Calculated properties

When tin incorporated on the hafnium sublattice (site 5 of 5) in ordered HfSe1.4Te0.6 in P3m1, #156 (substituted fraction x = 1/15) is calculated with r2SCAN+D3(BJ) (remark: doubtful: it includes the strain energy of another functional's geometry), the substitution energy is 3.54 eV.

We ran r²SCAN on the (110) surface of In4SnTe5 in I4/mmm, #139 (slab thickness = 12.4 Å) and found that its theoretical band gap is 0.00 eV.

We ran r²SCAN on a neutral S vacancy in SnSTe in I41md (24-atom cell, from the pure elements) (remark: doubtful: the cells may differ in a second way, such as a distortion that only some of them made, so their differences needn't come from the stated change) and found that its defect formation energy is 1.08 eV.

We ran PBEsol on the (11-20) surface of Zr3C in R-3m (9.7 Å film) and found that its surface energy is 2.18 J/m2.